a-InGaZnO (In:Ga:Zn = 2:2:1), defect-free, quenched sample 8 by HSE06 ΔSCF on r2SCAN geometries (remark: such values missed their lab check; a learned potential made the glass) -> change in the mean O 1s − In 3d binding energy difference relative to crystalline In2O3 0.10 eV, change in the site-averaged binding-energy spacing ΔEB(O 1s − Ga 2p) on going from crystalline β-Ga2O3 to the sample -0.31 eV, change in the mean O 1s − Zn 2p binding energy difference relative to crystalline ZnO -0.20 eV